MoCo₃Pt₄ [I4/mmm] | PBEsol+DMFT | max. long-lived d moment (PM state) 1.490 μ_B | highest instantaneous on-site magnetic moment of the d electrons 1.860 μ_B | quasiparticle mass enhancement 3.233
VCrGaC [P3̄m1] | PBEsol+DMFT | max. long-lived d moment (PM state) 0.275 μ_B | highest instantaneous on-site magnetic moment of the d electrons 1.932 μ_B | quasiparticle mass enhancement 1.264
NbMoCN [P3̄m1], superlattice period 2 + 2 | PBEsol+DMFT | max. long-lived d moment (PM state) 0.183 μ_B | highest instantaneous on-site magnetic moment of the d electrons 1.740 μ_B | quasiparticle mass enhancement 1.143
Ba₂Mg₄CoPt [C2/m], superlattice period 2 + 2 | PBEsol+DMFT | max. long-lived d moment (PM state) 0.474 μ_B | highest instantaneous on-site magnetic moment of the d electrons 1.297 μ_B | quasiparticle mass enhancement 1.374
Ti₂Cd [I4/mmm] | PBEsol+DMFT | max. long-lived d moment (PM state) 0.122 μ_B | highest instantaneous on-site magnetic moment of the d electrons 1.698 μ_B | quasiparticle mass enhancement 1.202
Rh₆CoNi [P4/mmm], superlattice period 1 + 1 | PBEsol+DMFT | max. long-lived d moment (PM state) 0.931 μ_B | highest instantaneous on-site magnetic moment of the d electrons 1.734 μ_B | quasiparticle mass enhancement 1.557
HfV₂MoN₂ [Imm2] | PBEsol+DMFT | max. long-lived d moment (PM state) 0.334 μ_B | highest instantaneous on-site magnetic moment of the d electrons 1.839 μ_B | quasiparticle mass enhancement 1.305
WRh2Co [Ama2] | PBEsol+DMFT | max. long-lived d moment (PM state) 0.377 μ_B | highest instantaneous on-site magnetic moment of the d electrons 1.525 μ_B | quasiparticle mass enhancement 1.425